Crystal, Space group, Theory, max. EO coefficient rij [pm/V], Maximum electro-optic figure of merit n³r [pm/V], Maximum n³r/ε with ε along the applied field [pm/V]
Ca2Al2O5, Ima2, r2SCAN, 1.11, 6.32, 0.44